Calculated properties

When the In_Hf-V_O complex in m-hafnium oxide (on the O site with 3 Hf neighbours at a mean 2.08 Å, net spin 0 μB at charge +1 and 1 μB at charge 0) is calculated with DD-r²SCAN (remark: one charge is never the lowest (negative U); the host also self-traps holes; such values missed their lab check), the emission width at 0 K (hole capture at charge 0) is 0.52 eV.